Calculated properties

transition-state theory on RPBE//r²SCAN+rVV10 predicts that the etch step (*Si)SiH3 + HCl(g) → *SiH + SiH3Cl(g) (HCl breaking the last Si-Si back bond) on Si(111) with one H bonded to every outermost Si atom (1.15 nm^2 surface supercell) (remark: r2SCAN+rVV10 missed its lab check on barriers) has a log10 r (r in s⁻¹ per free site) from the gas phase at 1 Torr, 25 °C of -25.6, a log10 r (r in s⁻¹ per free site) from the gas phase at 1 Torr, 250 °C of -13.6 and a log10 r (r in s⁻¹ per free site) from the gas phase at 1 Torr, 600 °C of -7.2. transition-state theory on r²SCAN+rVV10 gives the reaction N-H* + ZrCl4 → N-ZrCl3* + HCl (first ligand exchange) on β-Si$_{3}$N$_{4}$ (0001) surface with NH$_{2}$ and NH densities of 6.0 and 6.0 nm⁻², respectively (periodic surface cell, 1.50 nm²) (remark: this method missed its lab check on barriers; a higher saddle may lie on the way; the products lie above the transition state) a log10 r (r in s⁻¹ per free site), from the gas phase at 1 Torr and 400 °C of 4.1.